crystal, case, theory, remark, result
reaction chain-C6* → 2 CCC* on Al/Ir-terminated IrAl(110), chain-C6: a chain of bare carbon atoms, harmonic transition-state theory on rev-vdW-DF2, this method missed its lab check on barriers, log10 kf(200 °C) in s⁻¹ -6.4; log10 kf(300 °C) in s⁻¹ -3.1; log10 kf(400 °C) in s⁻¹ -0.8; log10 of the backward rate constant in site⁻¹ s⁻¹ at 300 °C and unit coverages 4.2
*PF3 → *PF2 + *F on RuAl(100) (Al-terminated), -, harmonic transition-state theory on RPBE//rev-vdW-DF2, an adsorbate has partly split; the saddle has no imaginary mode on a rigid slab, log10 kf(200 °C) in s⁻¹ 12.1; log10 kf(300 °C) in s⁻¹ 12.1; log10 kf(400 °C) in s⁻¹ 12.1
surface reaction SiH4* + F* ⟶ SiH3* + HF* on the Mo(111) slab, -, harmonic transition-state theory on optB88-vdW//rev-vdW-DF2, "the same calculation in rev-vdW-DF2 missed its lab check on barriers; the barrier may be far too high, as the path may not begin at the reactant's lowest pose; probably too high; only an estimate, as no saddle converged", "log10 k_fwd (s⁻¹ per site, unit coverages) at 200 °C 6.7; log10 k_fwd (s⁻¹ per site, unit coverages) at 300 °C 7.7; log10 k_fwd (s⁻¹ per site, unit coverages) at 400 °C 8.5; log10 of the backward rate constant in site⁻¹ s⁻¹ at 300 °C and unit coverages 8.7"
H abstraction from BH3* forming BH2* and H* on Ru(0001) functionalized with 2.5 acac per nm², "1.59 nm² cell, acac: acetylacetonate", harmonic transition-state theory on r2SCAN+rVV10//rev-vdW-DF2, the same calculation in rev-vdW-DF2 missed its lab check on clean surfaces' barriers, log10 kf(200 °C) in s⁻¹ 8.2; log10 kf(300 °C) in s⁻¹ 9.2; log10 kf(400 °C) in s⁻¹ 9.9; log10 of the backward rate constant in site⁻¹ s⁻¹ at 300 °C and unit coverages 13.1
C2H4(ad) → CH2CH(ad) + H(ad) on Al/Ni-terminated NiAl(110) precovered with Al(CH3) at 6.4 × 10¹⁴ cm⁻², 0.94 nm² cell, harmonic transition-state theory on rev-vdW-DF2, "this method missed its lab check on clean surfaces' barriers; the layer rearranges into a higher form than its reference, and a lower one may exist; only an estimate, as no saddle converged", "log10 kf(200 °C) in s⁻¹ -3.3; log10 kf(300 °C) in s⁻¹ -0.9; log10 kf(400 °C) in s⁻¹ 0.8; log10 of the backward rate constant in site⁻¹ s⁻¹ at 300 °C and unit coverages 7.1; log10 of the probability of reaction per impinging gas molecule at 300 °C, provided the layer does not block it -13.8"
splitting of surface-bound SiClF into adsorbed SiCl and one fluorine adatom on the silicon-terminated (111) face of C54-structure TiSi2 precovered with 17.6 extra silicon atoms per square nanometer, 1.36 nm² cell, harmonic transition-state theory on r2SCAN+rVV10//rev-vdW-DF2, the same calculation in rev-vdW-DF2 missed its lab check on clean surfaces' barriers; the surface itself rearranges; the layer rearranges into a lower form than its reference; the layer has a lower arrangement that the search missed; the search may have missed a lower arrangement of the layer, log10 kf(200 °C) in s⁻¹ 1.1; log10 kf(300 °C) in s⁻¹ 3.2; log10 kf(400 °C) in s⁻¹ 4.6
reaction Ir(Me-amd)(CO)2* + O* → Ir(Me-amd)(CO)* + CO2* on Ir(111), "Me-amd: N,N'-dimethylacetamidinate", harmonic transition-state theory on r2SCAN+rVV10//rev-vdW-DF2, the same calculation in rev-vdW-DF2 missed its lab check on barriers, "log10 k_fwd (s⁻¹ per site, unit coverages) at 200 °C -4.3; log10 k_fwd (s⁻¹ per site, unit coverages) at 300 °C -1.5; log10 k_fwd (s⁻¹ per site, unit coverages) at 400 °C 0.5; log10 of the backward rate constant in site⁻¹ s⁻¹ at 300 °C and unit coverages 3.1"
*AlF2I → *AlFI + *F on Al3Ti(110) (Al-terminated), -, harmonic transition-state theory on RPBE//rev-vdW-DF2, -, log10 kf(200 °C) in s⁻¹ 7.1; log10 kf(300 °C) in s⁻¹ 8.2; log10 kf(400 °C) in s⁻¹ 8.9; log10 of the backward rate constant in site⁻¹ s⁻¹ at 300 °C and unit coverages 11.5; log10 of the probability of reaction per surface impingement from the gas at 300 °C 0.0
"decomposition SiHCl2* → SiHCl* + Cl* over MnP-structured RhSi (011), Si termination, axes b < a < c", -, harmonic transition-state theory on r2SCAN+rVV10//rev-vdW-DF2, the same calculation in rev-vdW-DF2 missed its lab check on barriers, log10 kf(200 °C) in s⁻¹ 12.1; log10 kf(300 °C) in s⁻¹ 12.3; log10 kf(400 °C) in s⁻¹ 12.4; log10 of the backward rate constant in site⁻¹ s⁻¹ at 300 °C and unit coverages 9.6
the reaction MoCl5* + H* → MoCl4* + HCl* on Si-terminated Mo5Si3(110), -, harmonic transition-state theory on rev-vdW-DF2, "this method missed its lab check on barriers; only an estimate, as no saddle converged; further bonds break past the saddle", "log10 k_fwd (s⁻¹ per site, unit coverages) at 200 °C -8.4; log10 k_fwd (s⁻¹ per site, unit coverages) at 300 °C -4.3; log10 k_fwd (s⁻¹ per site, unit coverages) at 400 °C -1.4"
the reaction SiN* → N* + Si* on Al-terminated Al3Ta(110), -, harmonic transition-state theory on optB88-vdW//rev-vdW-DF2, the same calculation in rev-vdW-DF2 missed its lab check on barriers, log10 kf(200 °C) in s⁻¹ 3.4; log10 kf(300 °C) in s⁻¹ 5.0; log10 kf(400 °C) in s⁻¹ 6.2
CHNH(ads) → CH(ads) + NH(ads) on mixed-terminated (Co/Si) CoSi(100), -, harmonic transition-state theory on rev-vdW-DF2, this method missed its lab check on barriers, log10 kf(200 °C) in s⁻¹ 0.0; log10 kf(300 °C) in s⁻¹ 2.3; log10 kf(400 °C) in s⁻¹ 3.9; log10 of the backward rate constant in site⁻¹ s⁻¹ at 300 °C and unit coverages 2.0
surface step RuCl2(CO)2(ads) → RuCl2(CO)(ads) + CO(ads) on CsCl-structured RuSi(110) with mixed Ru/Si termination, -, harmonic transition-state theory on optB88-vdW//rev-vdW-DF2, the same calculation in rev-vdW-DF2 missed its lab check on barriers; further bonds break past the saddle, log10 kf(200 °C) in s⁻¹ 5.5; log10 kf(300 °C) in s⁻¹ 6.8; log10 kf(400 °C) in s⁻¹ 7.7; log10 of the backward rate constant in site⁻¹ s⁻¹ at 300 °C and unit coverages 6.3
H-elimination step cyclo[C(C)CHCHCHCH]* → cyclo[C(C)CCHCHCH]* + H* on an Rh(211) slab, -, harmonic transition-state theory on RPBE//rev-vdW-DF2, -, log10 kf(200 °C) in s⁻¹ 5.1; log10 kf(300 °C) in s⁻¹ 6.5; log10 kf(400 °C) in s⁻¹ 7.5; log10 of the backward rate constant in site⁻¹ s⁻¹ at 300 °C and unit coverages 10.3
the reaction TaF4* → TaF3* + F* on N-terminated ε-TaN(10-11), -, harmonic transition-state theory on r2SCAN+rVV10//rev-vdW-DF2, the same calculation in rev-vdW-DF2 missed its lab check on barriers, log10 kf(200 °C) in s⁻¹ 8.0; log10 kf(300 °C) in s⁻¹ 8.9; log10 kf(400 °C) in s⁻¹ 9.6; log10 of the backward rate constant in site⁻¹ s⁻¹ at 300 °C and unit coverages 3.3
reaction ZrCl2* + H* → ZrCl* + HCl* on Si-terminated ZrSi2(021) (axes c < a < b), -, harmonic transition-state theory on RPBE//rev-vdW-DF2, -, "log10 k_fwd (s⁻¹ per site, unit coverages) at 200 °C -5.9; log10 k_fwd (s⁻¹ per site, unit coverages) at 300 °C -2.3; log10 k_fwd (s⁻¹ per site, unit coverages) at 400 °C 0.2; log10 of the backward rate constant in site⁻¹ s⁻¹ at 300 °C and unit coverages 13.1"